First-principles data

1. C6 Mo5 Zr1 (space group P4/mmm, no. 123): rMS-RPBEl density of states within about 0.4 eV of the Fermi level 0.552 states/eV per atom
2. Nb2 Se1 (space group P4/nmm, no. 129): BEEF-vdW density of states within about 0.4 eV of the Fermi level 0.617 states/eV per atom
3. Cu1 Hf1 Zr2 (space group P4/mmm, no. 123): GGA-PBEsol density of states within about 0.4 eV of the Fermi level 0.876 states/eV per atom
4. Hf1 Pd2 (space group Fmmm, no. 69): GGA-PBEsol density of states within about 0.4 eV of the Fermi level 0.549 states/eV per atom
5. Au2 Sc1 Zr1 (space group P4mm, no. 99): r²SCAN density of states within about 0.4 eV of the Fermi level 0.877 states/eV per atom, highest zone-centre vibration of the computed cell 233.9 cm⁻¹
6. hcp scandium (space group P63/mmc, no. 194): optB88-vdW density of states within about 0.4 eV of the Fermi level 1.789 states/eV per atom
7. 1T-silicon ditelluride: HSE06+D3(BJ) (remark: doubtful) density of states within about 0.4 eV of the Fermi level 0.297 states/eV per atom
8. B4 Fe1 Mn3 (space group Pm, no. 6): BEEF-vdW density of states within about 0.4 eV of the Fermi level 0.473 states/eV per atom, spin polarisation near the Fermi level -22.66 %, largest spin moment on one atom 2.025 μB
9. TaGa2 (space group P4/mmm): GGA-PBEsol density of states within about 0.4 eV of the Fermi level 0.522 states/eV per atom, Drude plasma energy (mean over directions) 4.609 eV, Drude plasma energy (in the basal plane) 3.262 eV, Drude plasma energy (along c) 6.515 eV, resistivity times mean free path, ρλ (mean over directions) 13.33 10⁻¹⁶ Ω m², resistivity times mean free path, ρλ (in the basal plane) 22.56 10⁻¹⁶ Ω m²
10. Nb1 Rh2 Sn1 (space group I4/mmm, no. 139): AM05 density of states within about 0.4 eV of the Fermi level 0.682 states/eV per atom
11. Bi2 In1 S3 Sc6 (space group C2/m, no. 12): HSE density of states within about 0.4 eV of the Fermi level 0.449 states/eV per atom
12. FeTaTeSe2 (space group Pm): rVV10 (remark: not the ground state) density of states within about 0.4 eV of the Fermi level 0.595 states/eV per atom, spin polarisation near the Fermi level 2.30 %, shear modulus (Hill average) 20.68 GPa, Young's modulus (Hill average) 52.49 GPa, highest zone-centre vibration of the computed cell 285.8 cm⁻¹, largest spin moment on one atom 1.901 μB
13. Ga1 Mn1 Ru2 (space group R-3m, no. 166): vdW-DF2 density of states within about 0.4 eV of the Fermi level 0.477 states/eV per atom, largest spin moment on one atom 2.607 μB
14. Pt (space group Fm-3m): LAK density of states within about 0.4 eV of the Fermi level 1.561 states/eV per atom
15. CsCl-type RhIn (space group Pm-3m): GGA-PBEsol density of states within about 0.4 eV of the Fermi level 0.510 states/eV per atom
16. SrSnP (space group P21/m): vdW-DF2 (remark: doubtful) density of states within about 0.4 eV of the Fermi level 0.403 states/eV per atom
17. Pb1 Sc2 (space group P63/mmc, no. 194): TM density of states within about 0.4 eV of the Fermi level 1.287 states/eV per atom
18. Nb2 Ru1 (space group Fmmm, no. 69): rev-vdW-DF2 density of states within about 0.4 eV of the Fermi level 0.921 states/eV per atom
19. C16 Zr2Fe: LAK density of states within about 0.4 eV of the Fermi level 0.904 states/eV per atom
20. Al1 Ga1 In4 Sc6 (space group I4/mmm, no. 139): HSE density of states within about 0.4 eV of the Fermi level 0.601 states/eV per atom, highest zone-centre vibration of the computed cell 299.2 cm⁻¹
21. AlB2-type scandium diboride: HISS density of states within about 0.4 eV of the Fermi level 0.203 states/eV per atom
22. Li1 Mn1 Na1 Sc1 Se4 (space group P2/m, no. 10): r²SCAN density of states within about 0.4 eV of the Fermi level 0.234 states/eV per atom, spin polarisation near the Fermi level 90.93 %, highest zone-centre vibration of the computed cell 271.8 cm⁻¹, largest spin moment on one atom 4.141 μB, energy of mixing from Li2ScMnSe4 and Na2ScMnSe4 in the P2/m structure 16.57 meV/atom
23. Ir3Ge (space group I4/mcm): rSCAN density of states within about 0.4 eV of the Fermi level 0.585 states/eV per atom
24. NiPb4 (space group Fmmm): GGA-PBEsol density of states within about 0.4 eV of the Fermi level 0.585 states/eV per atom, highest zone-centre vibration of the computed cell 139.5 cm⁻¹